{"formula": "cubic Y2O3", "sg": "Ia-3", "case": "diffusion of interstitial Ta, path: the lowest for long-range travel, charge +2", "xc": "HSE06", "remark": "a change of spin could lower the barrier; not checked against measurements", "migration barrier [eV]": 2.51, "migration volume (positive if pressure raises the barrier) [Å³]": 1.2}
{"formula": "a-In–Ga–Zn–O with cation ratio In:Ga:Zn = 3:1:2", "case": "In atom (bonded to 4 O and 1 H; to 5 O without the defect; 2.16 Å from the defect) at an O vacancy holding one H (charge -1; as H on metal; the missing O was bonded to 3 In; nearest metals In at 1.9 Å, In at 2.2 Å, In at 2.2 Å, Zn at 3.5 Å and Zn at 3.5 Å)", "xc": "r²SCAN", "remark": "such values missed their lab check, which had only other elements; a learned potential made the glass; it may ionize in a larger cell; metals trap two of the electrons, and in HSE06 such forms are almost never as stable as charge +1; includes a lasting rearrangement of the glass; the sign means little, as η is near 1", "quadrupole coupling C_Q of ¹¹⁵In [MHz]": -147, "field-gradient asymmetry η": 0.92}
{"formula": "IrO2", "sg": "P42/mnm", "case": "K on the Ir site, element-rich limits at μ_i = μ_i(pure element) or where a vacancy formation energy reaches zero, other compounds neglected", "xc": "r²SCAN", "remark": "not checked against measurements", "solution energy (Ir-rich, K from bulk K) [eV]": 2.96, "solution energy (O-rich, K from bulk K) [eV]": 0.10}
{"formula": "Zr/MgO(100) (single adatom, bare surface)", "xc": "HSE06+D3(BJ)//r2SCAN+rVV10", "remark": "the same calculation in r2SCAN+rVV10 missed its lab check on metal adatoms; functionals disagree on its spin", "adsorption energy from the free atom (negative if bound) [eV]": -2.176}